Within r2SCAN+rVV10, the etch step (*O)SiF3 + HF(g) + HF(g) → *OH + HF(g) + SiF4(g) (HF breaking the last Si-O back bond, with a second HF as the proton's relay; once the site has reacted with 2 HF; the site also has a dative bond to *NH2) on amorphous Si2N2O with NH2, OH and NH surface densities of 1.7, 3.4 and 3.4 nm⁻², respectively (reactive Si, pre-reaction bond lengths F 1.64, F 1.64, F 1.67, N 1.75, O 1.77 Å, 1.77 Å bond broken, 1.18 nm² supercell) (remark: this method missed its lab check on barriers; a higher saddle may lie on the way; a proton is already shared or passed in the adsorbed state; its edge-sharing tetrahedra may be unusually reactive; one patch of a glass that a learned potential made; one site of one small amorphous model; other bonds change too; the reference surface relaxed to a lower form; the relay never takes the proton; the surface is metastable, as it has a lower form) is found to have an activation barrier (from the adsorbed state) of 1.79 eV.
The etch step (*C)3Si• + CH2F2(g) → (*C)3SiF + CH2F(g) (the dangling bond taking F from CH2F2) on 4H-SiC(0001), with one H on each top Si atom (0.98 nm² cell) was studied in r2SCAN+rVV10 (remark: this method missed its lab check on barriers; on the hexagonally stacked one of this polytype's two terraces; semilocal DFT tends to lower or remove radicals' barriers), where its activation barrier (from the adsorbed state) equals 0.79 eV, its transition-state energy (relative to the separated reactants) equals 0.64 eV, its reverse barrier (from the adsorbed products) equals 2.28 eV and its overall barrier (largest rise from any state to a later one, desorption included) equals 0.79 eV.
The ligand transfer F* + AlCl2(CH3) → Cl* + AlFCl(CH3), which hands Cl to a top Si atom (originally bonded to 3 N and 1 F) on β-Si3N4(0001) with 6.0 F and 6.0 NH per nm² (1.50 nm² cell) was studied in rev-vdW-DF2//r2SCAN+rVV10 (remark: r2SCAN+rVV10 missed its lab check on barriers; a higher saddle may lie on the way; a lower path may exist), where its activation barrier (from the adsorbed state) equals 1.39 eV, its transition-state energy (relative to the separated reactants) equals 0.62 eV and its reverse barrier (from the adsorbed products) equals 1.09 eV.
Within ωB97M-V//r2SCAN+rVV10, the reaction H* + H* → H2(g) (recombinative desorption) at two bonded surface atoms (Ga-H and N-H) on GaN(10-10), otherwise clean, with a single Si in the closest top site of the same kind not bonded to the site (1.32 nm² supercell) (remark: r2SCAN+rVV10 missed its lab check on barriers) is found to have an activation barrier of 2.68 eV and a reverse barrier (from the adsorbed products) of 0.85 eV.